Simulation summary

crystal; symmetry; system; theory; remark; result
tetragonal Ru2Al3; #139; Ru–Al vacancy pair; GGA-PBEsol; "not checked against measurements; uses lower magnetic states in which it wasn't relaxed"; pair binding energy for Al vacancy and Ru vacancy (energy cost of separating the pair) 0.68 eV
reaction HNC(g) + e⁻ → H⁺(g) + CN⁻(g) + e⁻; -; parent molecule: hydrogen isocyanide; ωB97M-V//ωB97X-D3(BJ); not checked against measurements; reaction threshold energy from thermochemistry at 0 K 14.39 eV